compound; system; method; remark; non-specularity 1 − p of electron scattering (0 if specular); thickness-normalised excess resistivity Δρ·d for one surface of a thick film [μΩ cm nm]; σ_d (diffuse scattering, per defect) [Å²]; Δ(ρt)/n_d with n_d in nm⁻² (clean surface as reference) [μΩ cm nm]
single Ta adsorbate per surface cell on the Si-terminated (111) surface of fluorite CoSi2; cut with its top layer 0.77 Å above the next (Co) layer, 147 Å² surface cell; r2SCAN + Boltzmann transport; this method missed its lab check on pure metals; 0.649; 12.25; 49.2; 9.29